Calculated properties

Task: estimate the r2SCAN on r2SCAN+rVV10 geometries result for a surface Y atom (bonded to 5 O, and to O of the adsorbate; 1.0 Å below the adsorbate-free surface's top heavy atom; one of 3 alike) beside reacted acetic acid (split into C2H3O2 (on Y) and H (on O)) on pristine bixbyite-type Y2O3(111) (adsorbed at a surface density of 0.52 × 10¹⁴ per cm²) (remark: other products may be lower).
Answer: ground-state partial charge on Y from Bader analysis 2.22 e, Q_Bader of Y (final state, incl. core-hole charge) 2.54 e and CLS_max − CLS_min for Y 3d5/2 over like atoms (initial state) 0.21 eV